First-principles data

Formula & Symmetry & System & Functional & E_surf [J/m2] \\
\hline
rhombohedral Sc₂In₃N₅ & R3m, no. 160 & (112̄0) surface plane, 3.5 Å film & DFT (PBEsol) & 1.36 \\